According to rev-vdW-DF2//r2SCAN+rVV10, the reaction MoCl5 → MoCl4* + Cl* at a full inhibitor layer of benzoic acid (bound by PhCOOH → C7H5O2* + ½ H2; 5.6 per nm²) on clean TiN(100) (1.78 nm² cell) (remark: not checked against measurements; a surface atom is drawn up, over an unknown barrier; from a constrained structure, not a true saddle; the adsorbed precursor is ionized, so this holds only at about one per cell) has a transition-state energy relative to the adsorbed state of 6.33 eV.
According to transition-state theory on optB88-vdW//r2SCAN+rVV10, the reaction O-H* + MoCp2H2 → O-MoH2(C5H5)* + CpH (MoCp2H2 = bis(cyclopentadienyl)dihydridomolybdenum) on a-HfO$_2$ slab with 6.7 surface OH per nm² (1.19 nm² cell, gas at 10 Pa) (remark: r2SCAN+rVV10 missed its lab check on sticking probabilities; an upper limit; one patch of a glass that a learned potential made) has a common logarithm of the net per-site reaction rate in s⁻¹ at 150 °C, competition from other reactions ignored of -10.3, a common logarithm of the net per-site reaction rate in s⁻¹ at 250 °C, competition from other reactions ignored of -6.8, a common logarithm of the net per-site reaction rate in s⁻¹ at 350 °C, competition from other reactions ignored of -5.8 and a common logarithm of the net per-site reaction rate in s⁻¹ at 450 °C, competition from other reactions ignored of -5.2.
At the r2SCAN+rVV10 level, the reaction O-H* + MoCl5 → O-MoCl4* + HCl at a full inhibitor layer of (dimethylamino)dimethyl(3,3,3-trifluoropropyl)silane (bound by SiMe2(C2H4CF3)(NMe2) + H* → SiC5H10F3* + C2H7N; 2.1 per nm²), less one molecule per cell, on a-SiO$_2$ slab with 4.1 surface OH per nm² (1.45 nm² cell) (remark: not checked against measurements; one patch of a glass that a learned potential made; the slab has a lower form) shows a ΔE$_{TS}$ (vs. separated reactants) of -0.05 eV, a transition-state energy relative to the adsorbed state of 0.84 eV, a shift of the transition-state energy by the inhibitor, inhibited less uninhibited surface, each at its best site of 0.36 eV, a reaction energy from the separated reactants to the adsorbed products of -0.46 eV and an energy of the separated products relative to the separated reactants of -0.38 eV.